formula & system & theory & remark & result \\
\hline
amorphous WO3 with an OH density of 4.1 nm⁻², as a model of native W oxide & tetrakis(ethylmethylamido)hafnium adsorbed, at a gas pressure of 10 Pa, in a 1.46 nm² simulation cell & transition-state theory on r²SCAN+rVV10 & not checked against measurements; one patch of a glass that a learned potential made & log10 θeq of the intact molecule at 250 °C, neglecting reactions -1.1 \\
amorphous Ta2O5 with 4.7 OH/nm² & butanethiol adsorbed, at a gas pressure of 10 Pa, in a 1.27 nm² simulation cell & transition-state theory on r²SCAN+rVV10 & not checked against measurements; one patch of a glass that a learned potential made; the slab has a lower form & log10 θeq of the intact molecule at 250 °C, neglecting reactions -2.9 \\
amorphous SiO2 with 4.1 OH/nm² & tetrakis(dimethylamido)molybdenum adsorbed, at a gas pressure of 10 Pa, in a 1.45 nm² simulation cell & transition-state theory on HSE06-D3(BJ)//r²SCAN+rVV10 & not checked against measurements; one patch of a glass that a learned potential made; the slab has a lower form & log10 θeq of the intact molecule at 250 °C, neglecting reactions -2.6 \\
Ru(0001), with a quarter layer of O in hcp hollows (2×2) & butanethiol adsorbed, 1.01 nm² cell, gas at 10 Pa & transition-state theory on r²SCAN+rVV10 & not checked against measurements & log10 θeq of the intact molecule at 250 °C, neglecting reactions 0.0 \\
clean (100)-oriented TiN surface & bis(ethylcyclopentadienyl)ruthenium adsorbed on a full inhibitor layer of 1,3-dimethylimidazol-2-ylidene (bound by IMe → C5H7N2* + ½ H2; 3.4 per nm²), at a gas pressure of 10 Pa, in a 1.78 nm² simulation cell & transition-state theory on rev-vdW-DF2//r²SCAN+rVV10 & not checked against measurements; its electronic state is in doubt; with estimated vibrations & log10 θeq of the intact molecule at 250 °C, neglecting reactions -8.7 \\
amorphous InGaZnO4 with 6.9 OH/nm² & bis(ethylcyclopentadienyl)ruthenium adsorbed on a full inhibitor layer of butanethiol (bound by BuSH + OH* → C4H9S* + H2O; 5.2 per nm²), less one molecule per cell,, at a gas pressure of 10 Pa, in a 1.16 nm² simulation cell & transition-state theory on optB88-vdW//r²SCAN+rVV10 & not checked against measurements; one patch of a glass that a learned potential made; the slab has a lower form; with estimated vibrations & log10 θeq of the intact molecule at 250 °C, neglecting reactions -5.7 \\
amorphous Al2O3 with 7.2 OH/nm² & 3-hexyne adsorbed, at a gas pressure of 10 Pa, in a 1.11 nm² simulation cell & transition-state theory on r²SCAN+rVV10 & not checked against measurements; includes a surface proton's move; one patch of a glass that a learned potential made; the slab has a lower form & log10 θeq of the intact molecule at 250 °C, neglecting reactions -5.6 \\
β-Si3N4(0001) surface with OH and NH densities of 6.0 and 6.0 nm⁻², respectively & (ethylcyclopentadienyl)(pyrrolyl)ruthenium adsorbed, at a gas pressure of 10 Pa, in a 1.50 nm² simulation cell & transition-state theory on ωB97M-V//r²SCAN+rVV10 & not checked against measurements; the slab has a lower form & log10 θeq of the intact molecule at 250 °C, neglecting reactions -4.7 \\
amorphous HfO2 with 6.7 OH/nm² & 2,2,6,6-tetramethyl-3,5-heptanedione (enol) adsorbed, at a gas pressure of 10 Pa, in a 2.39 nm² simulation cell & transition-state theory on rev-vdW-DF2//r²SCAN+rVV10 & not checked against measurements; one patch of a glass that a learned potential made & log10 θeq of the intact molecule at 250 °C, neglecting reactions -2.4 \\
bare Cu(111) & HfCl4 adsorbed on a full inhibitor layer of butanethiol (bound by BuSH → C4H9S* + ½ H2; 6.1 per nm²), less one molecule per cell,, 1.48 nm² cell, gas at 10 Pa & transition-state theory on rev-vdW-DF2//r²SCAN+rVV10 & not checked against measurements; with estimated vibrations & log10 θeq of the intact molecule at 250 °C, neglecting reactions -9.1 \\
Si(100)-(2×1):Cl with one Cl per dimer atom & SiH3Cl adsorbed, at a gas pressure of 10 Pa, in a 1.18 nm² simulation cell & transition-state theory on HSE06-D3(BJ)//r²SCAN+rVV10 & not checked against measurements & log10 θeq of the intact molecule at 250 °C, neglecting reactions -8.9 \\
H-terminated 4H-SiC(0001) (one H per surface Si atom) & bis(ethylcyclopentadienyl)ruthenium adsorbed, at a gas pressure of 10 Pa, in a 0.98 nm² simulation cell & transition-state theory on r²SCAN+rVV10 & not checked against measurements; crowded by its periodic images; on the hexagonally stacked one of this polytype's two terraces & log10 θeq of the intact molecule at 250 °C, neglecting reactions -7.8 \\
bare W(110) & MoOCl4 adsorbed on a full inhibitor layer of acetylacetone (enol) (bound by Hacac → C5H7O2* + ½ H2; 2.7 per nm²), less one molecule per cell,, 1.48 nm² cell, gas at 10 Pa & transition-state theory on rev-vdW-DF2//r²SCAN+rVV10 & not checked against measurements; with estimated vibrations & log10 θeq of the intact molecule at 400 °C, neglecting reactions 0.0 \\
bare Mo(110) & MoCl5 adsorbed on a full inhibitor layer of acetic acid (bound by AcOH → C2H3O* + O* + ½ H2; 3.9 per nm²), 1.54 nm² cell, gas at 10 Pa & transition-state theory on optB88-vdW//r²SCAN+rVV10 & not checked against measurements; with estimated vibrations & log10 θeq of the intact molecule at 400 °C, neglecting reactions -0.3 \\
amorphous TiO2 with 4.1 OH per nm² & tricarbonyl(trimethylenemethane)ruthenium adsorbed on a full inhibitor layer of 3-hexyne (bound by hexyne + H* → C6H11*; 2.7 per nm²), less one molecule per cell,, 1.46 nm² cell, gas at 10 Pa & transition-state theory on ωB97M-V//r²SCAN+rVV10 & not checked against measurements; one patch of a glass that a learned potential made; with estimated vibrations & log10 θeq of the intact molecule at 250 °C, neglecting reactions -7.0 \\
hydroxylated monoclinic ZrO2(-111), with 4.5 bridging OH per nm² & tetrakis(dimethylamido)hafnium adsorbed on a full inhibitor layer of aniline (bound by aniline + OH* → C6H6N* + H2O; 2.3 per nm²), less one molecule per cell,, 1.33 nm² cell, gas at 10 Pa & transition-state theory on r²SCAN+rVV10 & not checked against measurements; with estimated vibrations & log10 θeq of the intact molecule at 250 °C, neglecting reactions -4.9 \\
bare cobalt(0001) & Hf(NO3)4 adsorbed, at a gas pressure of 10 Pa, in a 0.84 nm² simulation cell & transition-state theory on optB88-vdW//r²SCAN+rVV10 & not checked against measurements; a lower, reacted state exists & log10 θeq of the intact molecule at 250 °C, neglecting reactions 0.0 \\
(2×1)-reconstructed Si0.5Ge0.5(100) with each dimer atom capped by one H & PCl3 adsorbed, at a gas pressure of 10 Pa, in a 1.22 nm² simulation cell & transition-state theory on ωB97M-V//r²SCAN+rVV10 & not checked against measurements; one random arrangement of the alloy & log10 θeq of the intact molecule at 250 °C, neglecting reactions -8.7 \\